Computed values

crystal; symmetry; case; theory; remark; result
A15 Mo; -; -; mTASK; -; DOS within ~0.2 eV of EF 0.481 states/eV per atom
SnGe4C; Cm; -; r2SCAN; -; DOS within ~0.2 eV of EF 0.088 states/eV per atom
MnFeZrGe2; I-4m2; -; mTASK; -; "DOS within ~0.2 eV of EF 0.359 states/eV per atom; spin polarization around the Fermi energy -32.65 %; maximum atom-resolved spin moment 3.528 Bohr magnetons"
Mn6CAs2; P-31m; pressure: 10 GPa; optB88-vdW; -; "DOS within ~0.2 eV of EF 1.197 states/eV per atom; spin polarization around the Fermi energy 1.84 %; maximum atom-resolved spin moment 0.179 Bohr magnetons"
Ba4RhP; C2/m; (001) biaxial strain, ε = -1.6%; PBEsol; -; "DOS within ~0.2 eV of EF 0.774 states/eV per atom; E_strained − E_unstrained 1.747 meV per atom; mean in-plane normal stress in the tension-positive convention -0.349 GPa"
SrRu2Sn2; I4/mmm; -; WC; -; DOS within ~0.2 eV of EF 0.441 states/eV per atom
Ti3S2Se2Te2; P3m1; -; r2SCAN+D3(BJ); -; DOS within ~0.2 eV of EF 0.326 states/eV per atom
HgTcF6; C2/m; +1.12% shear strain between [001] and [010]; rev-vdW-DF2; doubtful: the average over energy may be far from the value at the Fermi level itself, and can even change the other way; DOS within ~0.2 eV of EF 1.460 states/eV per atom
CrPt2; Cm; on the lattice of CrIr2; PBEsol; doubtful; "DOS within ~0.2 eV of EF 1.208 states/eV per atom; spin polarization around the Fermi energy 3.13 %; maximum atom-resolved spin moment 0.947 Bohr magnetons"
AgSe; I4/m; under uniaxial strain of +2.4% in the [001] direction, other dimensions fixed; LDA; -; DOS within ~0.2 eV of EF 0.362 states/eV per atom
Nb6MoRu; I4/mmm; +1.2% shear, axes [110] and [001]; M11-L; -; DOS within ~0.2 eV of EF 0.670 states/eV per atom
BaPbNCl; Pmm2; -; r2SCAN+rVV10; -; "DOS within ~0.2 eV of EF 0.246 states/eV per atom; average Fermi velocity 3.874 10⁵ m/s"
TiBi2Sb; Cmc2_1; -; AM05; -; DOS within ~0.2 eV of EF 0.591 states/eV per atom
Ru3Ni2Cu; P4mm; cell parameters taken from Co3Ni2Cu; r2SCAN; -; DOS within ~0.2 eV of EF 0.969 states/eV per atom
Ba2Pt6Si; C2/m; cell parameters taken from Ca2Pt6Si; r2SCAN; -; DOS within ~0.2 eV of EF 0.267 states/eV per atom
UPt2In; Fm-3m; -; PBEsol; not the ground state; "DOS within ~0.2 eV of EF 1.450 states/eV per atom; average Fermi velocity 2.640 10⁵ m/s; spin polarization around the Fermi energy 50.17 %; G_VRH 24.34 GPa; modulus of elasticity (Hill average) 69.55 GPa; single-crystal elastic constant C11 215.9 GPa"